Computed values

amorphous Al2O3 surface with F at an areal density of 7.2 atoms/nm², surface O atom (bonded to O and 3 Al; 3.6 Å below the adsorbate-free surface's top heavy atom) beside reacted XeF2 (split into Xe (with no bond to the surface) and 2 × F (on Al)), surface coverage 0.90 nm⁻² | HSE06 ΔSCF on r2SCAN+rVV10 geometries (remark: its lab check passed, but had no case like this; one small patch, and a learned potential made the glass; the surface is metastable, as it has a lower form; other products may be lower; less sure, as electrons probably drifted into a level that the hole pulls down) | core-level O 1s binding energy (from the vacuum level of the adsorbate-free surface, calibrated to one measured line) 539.59 eV | core-level O 1s binding-energy shift (relative to the substrate's own line) 1.87 eV
hydroxylated (-111) surface of monoclinic HfO2 with 2.3 terminal and 2.3 bridging OH groups per nm², O atom (bonded to C) of intact adsorbed CO, surface coverage 0.76 nm⁻² | r2SCAN ΔSCF on r2SCAN+rVV10 geometries (remark: its lab check passed, but had no case like this; less sure, as electrons probably drifted into a level that the hole pulls down) | core-level O 1s binding energy (from the vacuum level of the adsorbate-free surface, calibrated to one measured line) 540.46 eV | core-level O 1s binding-energy shift (relative to the substrate's own line) 5.26 eV | final-state (screening) part of the O 1s shift (relative to the substrate's own line) 1.55 eV
α-cristobalite SiO2(101) with 4.9 single silanols per nm², O atom (in C7H5O2Ru; bonded to C; one of 2 alike) of the adsorbed product of the step O-H* + RuCpEt(CO)2 → O-Ru(C5H5)(CO)2* + C2H6, coverage 0.61 per nm² | r2SCAN ΔSCF on r2SCAN+rVV10 geometries (remark: its lab check passed, but had no case like this; the product may have lower forms) | core-level O 1s binding energy (from the vacuum level of the adsorbate-free surface, calibrated to one measured line) 539.54 eV | core-level O 1s binding-energy shift (relative to the substrate's own line) 1.57 eV | initial-state part of the O 1s shift (relative to the substrate's own line) 2.16 eV | final-state (screening) part of the O 1s shift (relative to the substrate's own line) -0.59 eV
hydroxylated bixbyite In2O3(111), with 3.4 bridging OH per nm², surface O atom (bonded to 2 In, and to Si of the adsorbate; level with the adsorbate-free surface's top heavy atom) beside the adsorbed product of the step O-H* + SiMe3(NMe2) → O-SiMe3* + HNMe2, coverage 0.56 per nm² | r2SCAN ΔSCF on r2SCAN+rVV10 geometries (remark: its lab check passed, but had no case like this; the product may have lower forms) | core-level O 1s binding energy (from the vacuum level of the adsorbate-free surface, calibrated to one measured line) 534.56 eV | core-level O 1s binding-energy shift (relative to the substrate's own line) 0.69 eV | initial-state part of the O 1s shift (relative to the substrate's own line) 0.00 eV | final-state (screening) part of the O 1s shift (relative to the substrate's own line) 0.69 eV
m-ZrO2(010) with TiN(001) top and bottom electrodes and 5.5 additional O atoms per nm², O atom (bonded to 1 Ti at 1.91 Å and 2 Zr at 2.07 to 2.14 Å; bonded to the added Ti; 4.3 Å into the monoclinic ZrO2(010) from the electrode's outer plane) at Ti on Zr's site (3.0 Å into the monoclinic ZrO2(010) from the electrode's outer plane) in a stack | r2SCAN ΔSCF (remark: atoms' shifts narrowly missed their lab check; one small model of the interface; the oxide's binding energies are probably too high) | core-level O 1s binding energy (from the Fermi level, calibrated to one measured line) 530.11 eV
amorphous HfO2 between Pt(111) electrodes, O atom (bonded to 2 Hf at 2.06 to 2.07 Å and 1 Pt at 2.21 Å; 2.3 Å into the amorphous HfO2 from the electrode's outer plane) in a stack | LAK ΔSCF on r2SCAN geometries (remark: atoms' shifts narrowly missed their lab check; one small model of the interface; the stack has a lower, rebuilt form; the oxide's binding energies are probably too high) | core-level O 1s binding energy (from the Fermi level, calibrated to one measured line) 529.08 eV
β-Si3N4(0001) with 6.0 Si-H and 6.0 NH per nm², O atom (in OH; bonded to H, and to Si of the surface; donating an H bond to N) of reacted atomic O (turned into OH (with H from the slab, on Si)), coverage 0.67 per nm² | r2SCAN ΔSCF on r2SCAN+rVV10 geometries (remark: its lab check passed, but had no case like this; other products may be lower) | core-level O 1s binding energy (from the vacuum level of the adsorbate-free surface, calibrated to one measured line) 536.49 eV
bare GaAs(110) surface, O atom (bonded to Mo, and to Ga of the surface; one of 2 alike) of intact adsorbed MoO2Cl2, surface coverage 0.74 nm⁻² | r2SCAN ΔSCF on r2SCAN+rVV10 geometries (remark: its lab check passed, but had no case like this; less sure, as electrons probably drifted into a level that the hole pulls down) | core-level O 1s binding energy (from the vacuum level of the adsorbate-free surface, calibrated to one measured line) 536.03 eV
bare monoclinic ZrO2(-111), surface O atom (bonded to 2 Zr, and to Hf of the adsorbate; 0.1 Å below the adsorbate-free surface's top heavy atom; one of 2 alike) beside the adsorbed product of the step HfCl3* → HfCl2* + Cl* (earlier: HfCl4 dissociates at its bond to Cl), coverage 0.75 per nm² | HSE06 ΔSCF on r2SCAN+rVV10 geometries (remark: its lab check passed, but had no case like this; the product may have lower forms) | core-level O 1s binding energy (from the vacuum level of the adsorbate-free surface, calibrated to one measured line) 535.40 eV | core-level O 1s binding-energy shift (relative to the substrate's own line) 0.22 eV
H-capped Si(110) with H bonded 1:1 to the top-layer Si atoms, O atom (in C5H9O2; bonded to H and C; donating an H bond to O) of reacted acetylacetone (enol) (turned into C5H9O2 (with H from the slab, on Si)), surface coverage 0.80 nm⁻² | HSE06 ΔSCF on r2SCAN+rVV10 geometries (remark: other products may be lower) | core-level O 1s binding energy (from the vacuum level of the adsorbate-free surface, calibrated to one measured line) 537.73 eV
TiN(111), with a full layer of O in the places of the next N, and H on one O in three, surface O atom (bonded to 3 Ti; accepting an H bond from N; 0.1 Å below the adsorbate-free surface's top heavy atom) beside reacted HNMe2 (turned into C2H8N (with H from the slab, with no bond to the surface)), coverage 1.08 per nm² | r2SCAN ΔSCF on r2SCAN+rVV10 geometries (remark: its lab check passed, but had no case like this; an idealized termination; other products may be lower; the hole is probably overscreened in this small cell) | core-level O 1s binding energy (from the Fermi level, calibrated to one measured line) 530.38 eV
Mo(110)-(2×1)-O (θ = 1/2, 3-fold hollow sites), O atom (in C4H10AlO; bonded to C and Al, and to Mo of the surface) of reacted AlMe2(OiPr) (split into C4H10AlO (on Mo and O) and CH3 (on Mo)), surface coverage 0.89 nm⁻² | RPBE ΔSCF on r2SCAN+rVV10 geometries (remark: its lab check passed, but had no case like this; other products may be lower) | core-level O 1s binding energy (from the Fermi level, calibrated to one measured line) 531.67 eV
bare C54-phase TiSi2(001), O atom (bonded to 2 Si and Ti of the surface) of reacted O3 (split into 3 × O (on Si and Ti)), surface coverage 0.64 nm⁻² | r2SCAN ΔSCF on r2SCAN+rVV10 geometries (remark: its lab check passed, but had no case like this; the thin slab distorts; the surface is metastable, as it has a lower form; other products may be lower) | core-level O 1s binding energy (from the Fermi level, calibrated to one measured line) 531.66 eV
distorted, bare (100) slab of cubic TaN, O atom (bonded to H and C, and to Ta of the surface; donating an H bond to O) of intact adsorbed hexafluoroacetylacetone (enol), surface coverage 0.65 nm⁻² | RPBE ΔSCF on r2SCAN+rVV10 geometries (remark: its lab check passed, but had no case like this; the thin slab distorts; the surface is metastable, as it has a lower form; the slab is probably too thin, so it may be 0.4 eV off) | core-level O 1s binding energy (from the Fermi level, calibrated to one measured line) 533.67 eV
fluorinated anatase TiO2(001), with 4.7 terminal F per nm² | HSE06 ΔSCF on r2SCAN+rVV10 geometries (remark: its lab check passed, but had no case like this; the real surface's full reconstruction is left out) | core-level O 1s binding energy (interior line, about 5 Å deep, from the vacuum level, calibrated to one measured line) 536.75 eV
uncovered (111) face of iridium, O atom (in OH; bonded to H, and to 2 Ir of the surface) of the adsorbed product of the step H2O → OH* + H* (H2O dissociates at a bond to H), surface coverage 0.98 nm⁻² | RPBE ΔSCF on r2SCAN+rVV10 geometries (remark: the product may have lower forms) | core-level O 1s binding energy (from the Fermi level, calibrated to one measured line) 530.71 eV